Task: estimate the r²SCAN result for La$_2$Cu$_5$Au (Amm2).
Answer: energy of formation -0.20 eV per atom

Task: estimate the HSE06 result for a (100) film of SrInN (about 10 Å thick (on the ordered crystal's own axes)).
Answer: calculated band gap 0.00 eV

Task: estimate the r²SCAN result for MoPtPd(110) (Imm2) (film 11.2 angstroms in thickness).
Answer: density of states within about 0.2 eV of the Fermi level 0.845 states/eV per atom

Task: estimate the HSE06 result for Al replacing vanadium (Al$_{\mathrm{V}}$) in Ni$_3$V$_2$O$_8$ (Cmce) (1 in every 4 substituted) (remark: doubtful: it includes the strain energy of another functional's geometry).
Answer: substitution energy 3.60 eV

Task: estimate the r2SCAN+SOC result for Ti$_2$Se(100) (C2/m) (film 20.6 angstroms in thickness).
Answer: work function 4.13 eV

Task: estimate the HISS result for Te replacing I (Te$_{\mathrm{I}}$) (site 1 of 2) in KScTl$_2$I$_6$ (R3) (1 in every 18 substituted).
Answer: calculated widest gap near the Fermi level 1.851 eV, calculated gap between filled and empty levels 1.375 eV, net spin moment of the cell 1 μB and largest spin moment on one atom 0.468 μB

Task: estimate the PBEsol result for Ta$_2$Pd (Fmmm).
Answer: transverse speed of sound in a polycrystal 2.062 km/s and elastic Debye temperature 271.9 K

Task: estimate the HSE06 result for MnSn$_2$SbO$_8$ (Cmmm).
Answer: density of states within about 0.4 eV of the Fermi level 0.000 states/eV per atom and largest spin moment on one atom 3.525 μB